First-principles data

Task: estimate the DFT (r2SCAN) result for V_O+NH near the interface of amorphous La2O3 on amorphous SiO2 (0.5 Å from interface 1 on the amorphous La2O3 side) (remark: one site in one model; one charge is only metastable; the glass itself may hold the carrier; the same calculation in HSE06 missed its lab check).
Answer: transition level above valence band of amorphous La2O3 (0/-1) 4.22 eV

Task: estimate the HISS result for vacant O site near the boundary between non-crystalline La2O3 and non-crystalline HfO2 (d = 2.3 Å from interface 1 into a-La2O3, local coordination 4 × La) (remark: one site in one model; a metastable level in HSE06; the glass itself may hold the carrier; includes a wider rearrangement of the stack; a lower structure may be missing; the same calculation in HSE06 missed its lab check).
Answer: transition level above valence band of amorphous La2O3 (+2/+1) 4.37 eV